Simulation summary

Ba2Cu2ThSe5 (C2/m) by r²SCAN -> mean atomic volume 26.9 Å^3/atom
Na11Mn8(PO4)P8 (P2, No. 3) by r²SCAN -> highest magnetic moment on any atom 3.75 Bohr magnetons, net magnetization 0.00 T
gadolinium tungsten oxide Gd2WO6 (Ccce, No. 68) by r²SCAN -> highest magnetic moment on any atom 6.85 Bohr magnetons, net magnetization 0.00 T, energy of the lowest non-ferromagnetic order relative to the ferromagnetic state -4 meV per magnetic atom
Ti6HgTlN2 (Fm-3m) by r²SCAN -> mean atomic volume 14.6 Å^3/atom
scandium zirconium hydride ScZr2H5 (P3m1, No. 156) by r²SCAN -> mean atomic volume 10.1 Å^3/atom
mercury aluminum oxide HgAl2O4 (C2/m, No. 12) by an optimally tuned hybrid (PBE-based) -> tuned fraction of short-range exact exchange 26.5 %, ⟨r²⟩ − ⟨r⟩² of the Wannier function used for tuning 0.89 Å²
TiNb4SiB2 (I4/mcm, No. 140) by r²SCAN -> total magnetic moment per atom 0.00 μ_B/atom
cerium nickel tin arsenide Ce2Ni2Sn7As9 (P-3m1, No. 164) by r²SCAN (remark: the magnetic order is undecided) -> total magnetic moment per atom 0.07 μ_B/atom
cobalt indium oxide CoInO3 (R3c, No. 161), no spin by GGA-PBE -> density 6.99 g/cm3, E_coh 4.51 eV per atom
GaTaO4 (Pnc2) by r²SCAN -> mean atomic volume 10.6 Å^3/atom
bismuth orthoborate (R-3c, No. 167) by r2SCAN+rVV10 -> density 6.89 g/cm3, E_coh 5.49 eV per atom
lithium manganese fluoride LiMnF3 (Pnna, No. 52) by GGA-PBE -> theoretical bandgap energy 2.81 eV